Simulation summary

compound	symmetry	system	functional	remark	result
PbWF$_{6}$	R-3	-	SevenNet-0 (machine-learned potential)	-	lowest optical phonon frequency at Γ (imaginary shown as negative) 75.75 1/cm
Na$_{3}$AuI$_{2}$	I4/mmm	-	r²SCAN+D3(BJ)	-	lowest optical phonon frequency at Γ (imaginary shown as negative) 20.21 1/cm; average ε$_{∞}$ 3.939; orientationally averaged refractive index in the long-wavelength limit 1.985; optical anisotropy Δn (n$_{e}$ − n$_{o}$) -0.030
Zn5NiO6	C2/m	+1.5% shear strain between [100] and [010]	WC	-	maximum site-projected spin moment 1.536 Bohr magnetons
AgBiOTe	Cmme	at 1.5 GPa	r2SCAN	-	volume per atom 21.6 Å³ per atom
Ba$_{3}$Ti$_{2}$O$_{7}$	Fmm2	at 5 GPa	HSE06	-	calculated min. direct gap 3.457 eV
In$_{2}$AlP$_{2}$As	P3m1	-0.5% biaxial strain in the (0001) plane	GFN1-xTB (tight binding)	-	volume per atom 24.4 Å³ per atom
burnt lime (CaO)	P6$_{3}$/mmc	-	PBEsol	-	lowest optical phonon frequency at Γ (imaginary shown as negative) 181.5 1/cm
CsO$_{4}$Br	F-43m	-	PBEsol+D3(BJ)	-	E$_{f}$ -0.53 eV atom⁻¹
AgCu$_{2}$InSe$_{4}$	I-42m	-	HSE06	-	volume per atom 23.9 Å³ per atom
Sr3Al2As3P	C2	-	r2SCAN	-	average distance from P to its 2 nearest neighbors 2.390 angstrom; average distance from As to its 2 nearest neighbors 2.502 angstrom
K$_{5}$AuSb$_{2}$	R-3m	-	MACE-MPA-0+D3(BJ) (machine-learned potential)	without LO-TO splitting	highest optical phonon frequency at Γ 177 1/cm
TaWV$_{2}$Ge$_{2}$	P4mm	-	PBEsol	-	E$_{f}$ -0.21 eV atom⁻¹
MgRhZn	Imma	on the lattice of MgAgZn	r2SCAN	-	resistivity ρ at 300 K 27.0 μΩ-cm
La$_{2}$ZrN$_{3}$	P-3m1	-	HSE06	-	E$_{f}$ -1.49 eV atom⁻¹
MgCd$_{2}$S$_{3}$	Immm	-	optB86b-vdW	-	calculated min. direct gap 0.679 eV
Al$_{5}$P$_{2}$AsSb$_{2}$	R3m	-	HSE06	-	calculated band gap 1.11 eV
NiCuTe	F-43m	-	r2SCAN	-	E$_{f}$ -0.07 eV atom⁻¹
ScCdNi$_{4}$	F-43m	-	r2SCAN	-	lowest optical phonon frequency at Γ (imaginary shown as negative) 137.6 1/cm
Mg$_{4}$SnSiO$_{8}$	F-43m	-	LDA	-	effective mass of electrons 0.34 m0
Ag$_{5}$Cu$_{3}$	P4/mmm	+0.75% uniaxial strain along [110]	HSE06	-	calculated band gap 0.00 eV
Ti$_{3}$S$_{3}$Se$_{2}$Te	P3m1	-	LDA	-	volume per atom 19.8 Å³ per atom
Al$_{2}$PSb	P3m1	-	r2SCAN	-	volume per atom 24.7 Å³ per atom
Ga3BiSe4Te2	Cm	-	optB88-vdW	doubtful: it includes the strain energy of another functional's geometry	E$_{f}$ -0.35 eV atom⁻¹
CuAuGaBO$_{4}$	I-4	-	PBEsol	-	E$_{f}$ -1.20 eV atom⁻¹